Computed values

According to DFT-r2SCAN, CaNi5Si2 (100) in Immm, #71 (spin polarisation off) has a vacuum work function of 4.03 eV. According to DFT-HSE06, CdInAlS4 in I-4, #82 has a calculated energy band gap of 3.17 eV. In experiments on CdInAlS4 (hexagonal), the band gap is 3.2 eV. At the r2SCAN+rVV10 level, MgZrO3 in R3c, #161 shows an enthalpy of formation of -3.44 eV atom⁻¹. At the G₀W₀@r2SCAN level, MgB4 in Pnma, #62 shows a calculated min. direct gap (G0W0, incl. SOC) of 1.21 eV and a calculated E_g,dir − E_g (G0W0+SOC) of 0.42 eV. At the r2SCAN+U level, Ni3TeO6 in R3 shows a net magnetic moment μ of 0.00 μ_B/atom. At the DFT-r2SCAN level, Hf3Al4C6 in R-3m, #166 shows an unscreened plasma frequency ω_p from the r²SCAN functional of 2.66 eV, an electrical resistivity of a square nanowire 8 nm wide at 300 K (r2SCAN) of 47.5 micro-ohm cm, a phonon contribution to the resistivity at 77 K (Ziman formula, r2SCAN meta-GGA) of 2.87 micro-ohm cm, a r2SCAN Drude scattering time τ at 300 K of 20.2 fs, a r2SCAN phonon-limited TCR at 300 K of 0.486 % per K and a ρ_max/ρ_min over crystal directions in r2SCAN of 12.64. At the DFT-r2SCAN level, the (111) surface of YB4 in P4/mbm shows a vacuum work function of 3.14 eV. As measured, YB4 (phase not stated) has a work function of 3.45 eV (1890 K, effective work function, approximate, thermionic emission). At the r2SCAN's bands fitted to HSE06's (with spin-orbit coupling) level, ordered Hg0.2Zn0.8S in R3m, #160 shows a HSE06+SOC band gap of the bands used of 1.95 eV. According to DFT-r2SCAN, Ca2CdAs2 in Cmc21 has a phonon thermal conductivity κ_ph in the direction where it is highest, from the Boltzmann equation with r2SCAN at 300 K of 2.50 W/(m·K). At the DFT-r2SCAN level, TaBr4Cl in P-1, #2 shows a calculated energy band gap of 2.37 eV. At the Boltzmann equation in r2SCAN level, Ba4OF6 in P42/nmc, #137 shows a fraction of the phonon thermal conductivity carried by interband tunneling at 300 K (r2SCAN BTE) of 7.50 %, a κ_L,max/κ_L,min (r2SCAN, 300 K) of 1.16, a r2SCAN phonon thermal conductivity κ_ph in the direction of poorest heat conduction at 300 K of 3.71 W/(m·K), a mean fractional phonon linewidth ⟨Γ/ω⟩ at T = 300 K from r²SCAN of 3.2 % and a lattice thermal conductivity (κ_xx + κ_yy + κ_zz)/3 at 300 K (r2SCAN, BTE) of 4.11 W/(m·K). According to DFT-r2SCAN, NiBe2 in I4/mmm, #139 has an enthalpy of formation of -0.32 eV atom⁻¹. At the DFT (LDA) level, La4As3S in Cmmm shows an enthalpy of formation of -1.75 eV atom⁻¹. According to r2SCAN+DMFT at 600 K with a fixed double counting, paramagnetic, with an assumed rate for phonons, Cr3Te2S2 in C2/m has a dc resistivity ρ at T = 600 K (DMFT) of 484 micro-ohm cm and a thermopower at 600 K from DMFT of -7.9 μV K⁻¹. According to r2SCAN, for the best-conducting or the mean polarisation, MnCoGa in I4mm, #107 (remark: above a zero of ε1 at 1.22 eV that is too damped to count) has a ħω_p of the lowest plasmon (most conductive polarisation or polarisation average) of 16.53 eV. According to DFT-r2SCAN, CsCl-type LaAg (321) in Pm-3m, #221 has a vacuum work function of 2.79 eV.